[HISS] N on O's site with added F near the interface of amorphous SiO2 on amorphous InGaZnO4 (model 2), 1.5 Å into the amorphous InGaZnO4 from interface 1 (remark: one site in one model; the defect moves or rebonds away from this site; includes a wider rearrangement of the stack; an unsure charge correction; its depth differs with its charge; the same calculation in HSE06 missed its lab check): transition level above valence band of amorphous InGaZnO4 (+4/+3) = 2.27 eV, transition level above valence band of amorphous InGaZnO4 (+3/0) = 2.28 eV